| crystal | symmetry | case | method | result |
|---|---|---|---|---|
| orthorhombic Cd₂InAsS₂ | Cmc2₁ | (100) surface plane | r2SCAN+rVV10 | surface energy 0.6 J/m2 |
| 2H-BaNiO3 | P63/mmc | temperature: 600, bands: hse06, carriers: electrons, doping: 19 | strained cells' stresses (r2SCAN+U) | longitudinal modulus, as AMSET was given it 138 GPa |
| monoclinic Tl₂LuSc₅Te₁₀ | C2/m | - | HSE06 hybrid DFT | formation energy -1.3 eV/atom |
| Ba2LaMoO6 | C2/m | - | r2SCAN+U | volume 16 Å³/atom |
| tetragonal Ag₂MgGeTe₄ | I-42m | - | HSE06 hybrid DFT | calculated band gap 0.8 eV |
| MgAu2O4 | I41/amd | - | r2SCAN meta-GGA | formation energy -0.9 eV/atom |
| NiPdO2 | R-3m | - | r2SCAN meta-GGA | density 7.67 g/cm³; energy above competing phases -20 meV/atom; cohesive energy 4.51 eV/atom; states at Fermi level 0.39 per eV per atom |
| rhombohedral GST124 | R3m | - | HSE06 hybrid DFT | calculated least direct gap 0.43 eV |